formula	symmetry	system	theory	remark	result
C on Se's site in free-standing monolayer 1T-SnSe2	-	-	HSE06 hybrid DFT	the same atoms are lower as another defect; such values missed their lab check	(2+/+) CTL above the VBM 0.42 eV; (2+/+) CTL below the CBM 1.10 eV; vacuum-referenced (+2/+1) charge transition level -6.15 eV; (+/0) CTL above the VBM 0.97 eV; (+/0) CTL below the CBM 0.56 eV; vacuum-referenced (+1/0) charge transition level -5.61 eV
cobalt	P63/mmc	free-standing (0001) slab, 1.19 nm thick,, 6 atomic layers thick, [11-20] transport at 300 K, states projected onto atom-centered spheres	GGA-PBEsol	a lower magnetic state may have been missed	relative contribution of atomic layer 1 from the top to the ballistic conductance 18.6 %; relative contribution of atomic layer 2 from the top to the ballistic conductance 14.3 %; relative contribution of atomic layer 3 from the top to the ballistic conductance 17.2 %
pristine NiSi(010) in the Pnma setting with b as the smallest lattice parameter	-	surface Ni atom (bonded to 4 Si, and to S of the adsorbate; level with the adsorbate-free surface's top heavy atom) beside adsorbed atomic S, surface coverage 0.89 nm⁻²	r²SCAN ΔSCF on r²SCAN+rVV10 geometries	its lab check passed, but had no case like this; the thin slab distorts; the surface is metastable, as it has a lower form; its calibration, in a metal, may not carry over; a bond of the surface opens	Ni 2p3/2 XPS peak position on a Fermi-referenced binding-energy scale calibrated with one measured line 853.00 eV
bilayer van der Waals heterostructure of MoSe2 on WSe2 with parallel alignment and AbA CaC stacking order	-	bottom-up stacking notation, uppercase anions, strained into a commensurate 1×1 cell	rev-vdW-DF2	not checked against measurements	absolute VBM position (referenced to the vacuum above) -5.278 eV; E_CBM w.r.t. the vacuum above the top surface -4.066 eV
isolated neutral B–Si diatomic system	-	most stable electronic state found, E = 0 for the dissociated atoms	scalar-relativistic ωB97M-V	not checked against measurements	interaction energy ΔE_int at 0.07 Å 9136.5 eV; interaction energy ΔE_int at 0.1 Å 5437.9 eV; interaction energy ΔE_int at 0.125 Å 3822.7 eV; interaction energy ΔE_int at 0.15 Å 2824.1 eV; interaction energy ΔE_int at 0.2 Å 1717.5 eV; interaction energy ΔE_int at 0.25 Å 1146.6 eV
second transition state in the aqueous cleavage of the Si-Si bond of Si(OSiH3)(SiH3)2-SiH3 (a cluster model of silicon under its native oxide) by OH⁻	-	3 further explicit waters, etchant at 1 mol/L, associative path; at this point: Si-Si breaks	B3LYP-D4/C-PCM	-	silicon–silicon separation along the bond to the leaving group 2.737 Å; magnitude of the unstable-mode frequency 105 cm⁻¹
alpha-Al3Y	-	-	RPBE + Boltzmann transport	the same calculation in r2SCAN missed its lab check	a-axis phonon-limited resistivity at 295 K 25.8 μΩ cm; c-axis phonon-limited resistivity at 295 K 10.9 μΩ cm; orientationally averaged phonon-limited resistivity at 295 K 17.7 μΩ cm
non-crystalline In-Ga oxide of metal composition In:Ga = 1:2	-	Ga atom (bonded to 4 O; 3.71 Å from the defect) at interstitial H (charge -1; as H on metal; nearest metals In at 1.8 Å, Ga at 1.9 Å, Ga at 3.2 Å, In at 3.3 Å and Ga at 3.7 Å)	r2SCAN meta-GGA	not checked against measurements; a learned potential made the glass; usually not the lowest form at this charge; without the cell's charged background, about 0.2 eV higher per unit of positive charge; with the core hole its sign may differ	Ga 1s BE shift (initial state only) vs. mean Ga BE of the defect-free film -0.14 eV; initial-state gallium 1s core-electron binding energy minus that of the same atom without the defect -0.06 eV
substitutional Y on the Ta site in amorphous Ru50Ta50	-	mean value over the sites sampled	PBEsol on r²SCAN geometries	not checked against measurements; a learned potential made the glass; only 2 sites gave a value	site-substitution energy against elemental bulk Y and Ta 0.74 eV
Hf(MeCp)2Me(OMe) adsorbed on amorphous SiO2 with 4.1 Si-CH3 per nm²	-	coverage 0.69 per nm², intact	rev-vdW-DF2//r²SCAN+rVV10	not checked against measurements; one small patch, and a learned potential made the glass	E_ads (negative for stable adsorption) -0.67 eV
single Pd atom on Se-deficient freestanding monolayer 1T-HfSe2, one Se atom removed from the top surface	-	where the adatom comes to rest after approaching the upper face	r²SCAN+rVV10	-	net atomic charge of Pd from Bader analysis -0.84 e; Hirshfeld spin population of Pd, N↑ − N↓ 0.00 Bohr magnetons; net spin moment 0 Bohr magnetons; shortest Pd–Hf distance d_min 2.65 Å
the aqueous conversion of [Ni(S2O3)(H2O)5] (octahedral, triplet, ligand bound by 1 S) to [Ni(S2O3)(H2O)4] (octahedral, triplet, ligand bound by 1 S and 1 sulfuryl O)	-	balanced by liquid water; ligand, in any protonation state: thiosulfate	ωB97M-V/SMD//B3LYP-D4 with 12 explicit outer waters and a learned potential's vibrations	not checked against measurements; unsure by about 10 kJ/mol	ΔG° at 25 °C 2.0 kJ mol⁻¹
dissociation of adsorbed C2H4 into CH2CH* and H* on Si-terminated C54 TiSi2(111)	-	-	r²SCAN+rVV10//rev-vdW-DF2	not checked against measurements	ΔE_r (each adsorbed species calculated separately) 0.02 eV
bare TiN(100) slab	-	WF6 adsorbed on a full inhibitor layer of butanethiol (bound by BuSH → C4H9S* + ½ H2; 5.6 per nm²), A = 1.78 nm² per cell	r²SCAN+rVV10	its electronic state is in doubt; the reference layer relaxed to a lower form	smallest separation between an F atom of the molecule and an H atom of an inhibitor 2.42 Å; height of the precursor W atom above the topmost heavy atom of the undisturbed layer 3.0 Å; Bader net charge of the adsorbate -0.32 e
the reactant complex of the gas-phase reaction Hf(MeCp)2(CH3)2 + HOSiH2OSiH2OH → Hf(OSiH2OSiH2OH)(MeCp)(CH3)2 + MeCpH	-	singlet; second reactant: a molecular model of a pair of neighbouring silanols; surface modeled: silica; MeCpH: 1-methylcyclopentadiene	PBE0-D3(BJ)//ωB97X-D3(BJ)	not checked against measurements	enthalpy at 298 K with respect to the infinitely separated reactants -33.6 kJ mol⁻¹
gas-phase reaction cyclo[CH(SiCl3)CHCHCHCH] → Cp + SiCl3	-	-	a collision-limit estimate on r²SCAN-D4//PBE0-D3(BJ) with Lindemann falloff	not checked against measurements	log10(k_max / s⁻¹) at 300 °C in 100 Pa N2, with k_max an upper bound on the rate constant -6.0
boron nitride	F-43m	tungsten at an interstitial site	DD-RSH-CAM	a lower state may be missing; not converged with the cell's size; this method missed its lab check on levels	full width at half maximum of the emission band at room temperature for electron capture at charge +1 0.63 eV
bare amorphous InGaZnO4	-	surface O atom (bonded to 3 Zn, and to Al of the adsorbate; 1.6 Å below the adsorbate-free surface's top heavy atom) beside reacted AlEt3 (split into C4H10Al (on O) and C2H5 (on Ga)), coverage 0.86 per nm²	r²SCAN+rVV10	one small patch, and a learned potential made the glass; other products may be lower	shortest O–Zn bond length 1.85 Å; max. O-Zn bond distance 2.13 Å; bond length between surface O and adsorbate Al 1.87 Å
aqueous oxidation of the Si-Si bond of Si(SiH3)2(OH)-SiH3 (a cluster model of silicon) by peracetic acid with HF	-	3 further explicit waters, etchant at 1 mol/L, its parts already together, an alternative to the lowest path found, one-step oxidation	r²SCAN-D4/SMD//B3LYP-D4	this method missed its lab check	effective activation Gibbs energy at 25 °C (maximum rise above the lowest preceding minimum, reactants included) 53.6 kJ mol⁻¹
ordered Hf0.5Zr0.5O2	P21	cerium substitutional on zirconium, alloy with ordered site occupancies	r²SCAN with HSE06 band edges	not checked against measurements	ZPL energy for hole capture by the -1 charge state 3.67 eV; reorganization energy for hole capture by the q = -1 defect 0.83 eV; ⟨ħω⟩ (h⁺ capture, initial q = -1) 72 meV; S (Huang–Rhys, lower bound) for h⁺ capture at q = -1 11.6; classical energy barrier for hole capture by multiphonon emission at charge -1 2.43 eV; emission linewidth at room temperature for hole capture by the -1 charge state 0.61 eV
O_i in a-In-Ga-O (In:Ga = 3:1)	-	charge -2, as an oxide ion, with O bonded to Ga at 2.01 Å, Ga at 2.08 Å, In at 2.19 Å, In at 2.31 Å	r2SCAN meta-GGA	a learned potential made the glass	harmonic wavenumber of the highest localised defect vibration (host immobilised) 476 cm⁻¹; Bader charge of that O -1.31 e
gas-phase reaction Pt(dmamp)2 → Pt(dmamp) + dmamp	-	dmamp: 1-dimethylamino-2-methyl-2-propoxo	PBE0-D3(BJ)	-	reactant Pt-O distance to the leaving group 2.000 Å; reactant Pt-N distance to the leaving group 2.045 Å; summed Wiberg-Mayer bond order to the departing ligand 0.91; atoms-in-molecules (AIM) charge on the leaving ligand in the reactant -0.39 e; electronic dissociation energy with fragments kept at their geometries in the reactant 567 kJ mol⁻¹
amorphous In-Zn oxide (In:Zn = 5:1)	-	O atom (bonded to 3 In and 1 Zn; 3.14 Å from the defect) at an O vacancy (charge 0; the missing O was bonded to 4 In; nearest metals In at 2.0 Å, In at 2.1 Å, In at 2.3 Å, In at 2.4 Å and In at 3.5 Å)	LAK on r²SCAN geometries	such values missed their lab check; a learned potential made the glass; it may ionize in a larger cell	oxygen-17 quadrupolar coupling C_Q 1.95 MHz
P21/c monoclinic phase of ZrO2 with Ga dopants at 6.25% of cation sites and charge-neutralizing O vacancies at 1.56% of sites	-	polar-phase (001) in-plane lattice, ε_∥ = +2%, this phase in its lowest-energy epitaxial orientation, single quasirandom Zr30Ga2O63 supercell	DFT-LDA	not checked against measurements	orientationally averaged static dielectric constant, clamped cell 19.2; clamped out-of-plane static permittivity, with the long and twofold axes both in the film plane 21.5; average ion-clamped dielectric constant ε_∞ 5.20; lowest principal clamped static permittivity ε^S 16.4; middle eigenvalue of the static dielectric tensor at fixed strain 19.7; ε_max^S (static, largest principal value) 21.6